Computed values

ωB97M-V//ωB97X-D3(BJ) predicts that the reaction VOF2(g) → VOF(g) + F(g) (remark: not checked against measurements; unsure, as CCSD(T) disagrees) has a bond dissociation energy at 0 K of 5.45 eV. ωB97M-V//ωB97X-D3(BJ) predicts that the gas-phase dissociation Mo(O)Et → MoEt + O (remark: not checked against measurements) has a bond dissociation energy at 0 K of 6.04 eV. ωB97M-V//ωB97X-D3(BJ) predicts that HOCH2CH2OH → CH2CH2OH + OH (gas phase) (parent molecule: ethylene glycol) (remark: not checked against measurements) has a bond dissociation energy at 0 K of 4.05 eV. B2GP-PLYP-D3(BJ)//ωB97X-D3(BJ) gives the gas-phase dissociation Rh(MeCp)(CO) → Rh(CO) + MeCp (remark: not checked against measurements; a ground state's spin is unsure) a bond dissociation energy at 0 K of 3.22 eV. r2SCAN-D4//ωB97X-D3(BJ) predicts that the reaction SiF2(NiPr2)(g) → SiF(NiPr2)(g) + F(g) (remark: not checked against measurements) has a bond dissociation energy at 0 K of 4.76 eV. PBE0-D3(BJ)//ωB97X-D3(BJ) gives the gas-phase dissociation SiF3(NHtBu) → SiF2(NHtBu) + F (remark: not checked against measurements) a bond dissociation energy at 0 K of 6.75 eV. CCSD(T)//ωB97X-D3(BJ) predicts that the reaction RuF3(g) → RuF2(g) + F(g) (remark: not checked against measurements) has a bond dissociation energy at 0 K of 3.11 eV. r2SCAN-D4//ωB97X-D3(BJ) gives the gas-phase dissociation SiF3(OiPr) → SiF2(OiPr) + F (remark: not checked against measurements) a bond dissociation energy at 0 K of 6.87 eV. CCSD(T)//ωB97X-D3(BJ) predicts that the gas-phase dissociation C2H3 → CH2C + H (parent molecule: vinyl radical) (remark: not checked against measurements) has a bond dissociation energy at 0 K of 3.34 eV. r2SCAN-D4//ωB97X-D3(BJ) predicts that the reaction HONO(g) → NO2(g) + H(g) (parent molecule: nitrous acid) (remark: not checked against measurements) has a bond dissociation energy at 0 K of 2.96 eV. PBE0-D3(BJ)//ωB97X-D3(BJ) gives the gas-phase dissociation Si(vinyl)4 → Si(vinyl)3 + C2H3 (remark: not checked against measurements) a bond dissociation energy at 0 K of 3.87 eV. ωB97M-V//ωB97X-D3(BJ) predicts that the gas-phase dissociation CoMe(CO)2 → Co(CO)2 + CH3 (remark: not checked against measurements; the double hybrid and the other functionals disagree) has a bond dissociation energy at 0 K of 1.96 eV. B2GP-PLYP-D3(BJ)//ωB97X-D3(BJ) gives the gas-phase dissociation Rh(allyl)(CO)2 → Rh(CO)2 + allyl (remark: not checked against measurements) a bond dissociation energy at 0 K of 3.50 eV. r2SCAN-D4//ωB97X-D3(BJ) gives the reaction C2F5CH=CH2(g) → CH2CHCF2CF2(g) + F(g) (parent molecule: 3,3,4,4,4-pentafluoro-1-butene) (remark: not checked against measurements) a bond dissociation energy at 0 K of 5.21 eV. r2SCAN-D4//ωB97X-D3(BJ) gives the gas-phase dissociation SnMe3(OH) → SnMe2(OH) + CH3 (remark: not checked against measurements) a bond dissociation energy at 0 K of 2.62 eV. PBE0-D3(BJ)//ωB97X-D3(BJ) predicts that the gas-phase dissociation Se(vinyl)2 → Se(vinyl) + C2H3 (remark: not checked against measurements) has a bond dissociation energy at 0 K of 2.99 eV. B2GP-PLYP-D3(BJ)//ωB97X-D3(BJ) predicts that the gas-phase fragmentation of As2H4 into two identical AsH2 units (parent molecule: diarsane) (remark: not checked against measurements) has a bond dissociation energy at 0 K of 2.02 eV. CCSD(T)//ωB97X-D3(BJ) gives the gas-phase dissociation BMe3(OH2) → BMe3 + H2O (remark: not checked against measurements) a bond dissociation energy at 0 K of 0.05 eV. ωB97M-V//ωB97X-D3(BJ) predicts that the gas-phase dissociation SiClBrI → SiBrI + Cl (remark: not checked against measurements) has a bond dissociation energy at 0 K of 2.82 eV. ωB97M-V//ωB97X-D3(BJ) gives Ru(CO)4(PF3) → Ru(CO)3(PF3) + CO (gas phase) (remark: not checked against measurements) a bond dissociation energy at 0 K of 1.39 eV. ωB97M-V//ωB97X-D3(BJ) gives the gas-phase dissociation SnMe3(CH2Ph) → SnMe3 + CH2Ph (remark: not checked against measurements) a bond dissociation energy at 0 K of 2.54 eV. B2GP-PLYP-D3(BJ)//ωB97X-D3(BJ) predicts that the gas-phase dissociation SnH2(NCMe) → SnH2 + MeCN (NCMe: acetonitrile) (remark: not checked against measurements) has a bond dissociation energy at 0 K of 0.62 eV. PBE0-D3(BJ)//ωB97X-D3(BJ) gives the reaction SnCl(OH)3(g) → Sn(OH)3(g) + Cl(g) (remark: not checked against measurements) a bond dissociation energy at 0 K of 3.67 eV. r2SCAN-D4//ωB97X-D3(BJ) gives the Si + SiH3O dissociation channel of the isolated Si(OSiH3) molecule (remark: not checked against measurements) a bond dissociation energy at 0 K of 5.03 eV.